Calculated properties

TiGeSi [#43] by DFT (PBE) → density of states within about 0.2 eV of the Fermi level 0.363 states/eV per atom
Al₃Cu₂ [#164], (0001) surface plane, 15.0 Å thin film by PW91 (remark: doubtful) → density of states within about 0.2 eV of the Fermi level 0.297 states/eV per atom
HfZr2N3 [I4/mmm], (001) surface, 13.7 Å film by WC → density of states within about 0.2 eV of the Fermi level 0.328 states/eV per atom
B1 AlAs by WC → density of states within about 0.2 eV of the Fermi level 0.418 states/eV per atom, mean Fermi velocity 7.411 10⁵ m/s
Ta2NbP3 [P-62m] by DFT (PBEsol) → density of states within about 0.2 eV of the Fermi level 0.168 states/eV per atom, shear modulus (Hill average) 130.8 GPa, Young's modulus (Hill average) 325.1 GPa, elastic constant C11 301.9 GPa, elastic constant C12 122.3 GPa, elastic constant C13 164.9 GPa
SnInAu, film, in (110) orientation,, thickness ≈ 9 Å by PW91 (remark: doubtful) → density of states within about 0.2 eV of the Fermi level 0.508 states/eV per atom
Co [Fm-3m], (001) surface, 8.7 Å film by revPBE → density of states within about 0.2 eV of the Fermi level 1.121 states/eV per atom, spin polarisation near the Fermi level -75.39 %, largest spin moment on one atom 1.855 μB
W₂Ti [#164] by DFT-LDA → density of states within about 0.2 eV of the Fermi level 1.041 states/eV per atom, mean Fermi velocity 3.811 10⁵ m/s
VBiN₂F₂ [#65], (010) surface plane, 7.5 Å thin film by DFT-LDA → density of states within about 0.2 eV of the Fermi level 0.423 states/eV per atom, spin polarisation near the Fermi level 57.24 %, largest spin moment on one atom 0.418 μB
Si₄CGe₃ [#8] by DFT (PBE) → density of states within about 0.2 eV of the Fermi level 0.083 states/eV per atom
Ni₃Co [#194], (0001) surface plane, 4.0 Å thin film by DFT-LDA → density of states within about 0.2 eV of the Fermi level 1.570 states/eV per atom, spin polarisation near the Fermi level -77.64 %, largest spin moment on one atom 1.763 μB
ordered Hf₀.₅Ti₀.₅Si [#166], (112̄0) surface plane, 7.6 Å thin film by DFT (PBE) → density of states within about 0.2 eV of the Fermi level 0.814 states/eV per atom